First-principles data

Rb2K2HgP2 [R-3m] by BEEF-vdW → lowest optical phonon frequency at Γ (imaginary shown as negative) 43.34 cm⁻¹
TiZn2Se4 [I-42m] by GGA-PBEsol → lowest optical phonon frequency at Γ (imaginary shown as negative) 59.64 cm⁻¹
Sc4GaN5 [R-3m] by PET-OMat-S (machine-learned potential) → lowest optical phonon frequency at Γ (imaginary shown as negative) 84.48 cm⁻¹
tetragonal tungsten bronze Nb5LaK2O15 [P4/mbm], -2.4% isotropic strain within the (001) plane by GGA-PBEsol → lowest optical phonon frequency at Γ (imaginary shown as negative) -230.1 cm⁻¹, average high-frequency dielectric constant 6.019, zero-frequency electronic refractive index (directional average) 2.453, optical birefringence (extraordinary minus ordinary) 0.087